{"compound": "cubic VMnTl2F6", "space_group": "Fm-3m, No. 225", "method": "HSE06 hybrid DFT", "theoretical band-gap energy [eV]": 2.22}
{"compound": "Sc3ZrO", "space_group": "P4/mmm", "method": "r2SCAN meta-GGA", "absolute value of the nuclear quadrupole coupling constant of oxygen [MHz]": 0.864, "O NQR frequency ν_NQR (highest line) [MHz]": 0.259}